Simulation summary

hydroxylated m-HfO2(-111) with terminal and bridging OH coverages of 2.3 and 2.3 nm⁻², surface Hf atom (bonded to 6 O, and to C of the adsorbate; 1.6 Å below the adsorbate-free surface's top heavy atom) beside the adsorbed product of the step Ni(CO)4 → Ni(CO)3* + CO, coverage 0.76 × 10¹⁴ cm⁻² by r2SCAN on r2SCAN+rVV10 geometries (remark: the product may have lower forms) -> Q_Bader of Hf (ground state) 2.62 e
Mo(110) slab with a p(2×1) array of O adatoms in threefold-coordinated hollows (½ monolayer), Hf atom (in C12H30HfN3; bonded to 3 N, and to 2 O of the surface) of reacted Hf(NEt2)4 (split into C12H30HfN3 (on O) and C4H10N (on Mo)), coverage 0.55 × 10¹⁴ cm⁻² by r2SCAN on r2SCAN+rVV10 geometries (remark: other products may be lower) -> Q_Bader of Hf (ground state) 2.37 e, Hf Bader charge (core-hole state, incl. hole charge) 2.32 e, increase in the adsorbate's Bader electron population with the core hole (an overestimate of the charge transfer) 0.66
W (Pm-3n), Hf migration by the vacancy mechanism, on W's site, paired with a vacancy of W by DFT (r2SCAN) -> net atomic charge of Hf from Bader analysis, lowest-energy state 1.49 e, local magnetic moment on Hf in the most stable configuration 0 μ_B, ΔV_rel (ground state) -2.7 Å³, shortest Hf-W distance in the lowest-energy state 2.77 angstrom
MoN (Pnma, #62), vacancy-mediated migration of Hf, Mo-site substitution plus Mo vacancy, b < c < a cell convention by DFT (r2SCAN) (remark: a structure wasn't relaxed in its final electronic state) -> QTAIM (Bader) net atomic charge of Hf at the saddle point 2.09 e, magnetic moment of Hf at the transition state 0 μ_B, relaxation volume at the saddle point 2.4 Å³, shortest Hf-N interatomic distance at the saddle point 2.16 angstrom, shortest Hf-Mo interatomic distance at the saddle point 2.78 angstrom
a-HfO2 between two TaN(001) contacts (4.8 extra O/nm²), Hf atom (bonded to 1 H at 2.00 Å and 5 O at 2.01 to 2.27 Å; bonded to the added H; 3.4 Å into the amorphous HfO2 from the electrode's outer plane) at interstitial H (1.8 Å into the amorphous HfO2 from the electrode's outer plane) in a stack by DFT (r2SCAN) (remark: one small model of the interface; the stack has a lower, rebuilt form) -> topological (Bader) charge of Hf in the ground state 2.65 e, on-site electron population difference, core-hole state minus ground state, in bands within ~1 eV of E_F 0.42
a-Ta2O5 (4.7 OH/nm²), Hf atom (in C6H16HfN2; bonded to 2 N, and to 3 O of the surface) of the adsorbed product of the step O-H* + O-Hf(NEtMe)3* → (O)2Hf(NEtMe)2* + HNEtMe (earlier: Hf(NEtMe)4 binds at O-H and loses NEtMe as HNEtMe), coverage 0.79 × 10¹⁴ cm⁻² by r2SCAN on r2SCAN+rVV10 geometries (remark: one small patch, and a learned potential made the glass; the surface is metastable, as it has a lower form; the product may have lower forms) -> Q_Bader of Hf (ground state) 2.45 e, Hf Bader charge (core-hole state, incl. hole charge) 2.51 e, increase in the adsorbate's Bader electron population with the core hole (an overestimate of the charge transfer) 0.36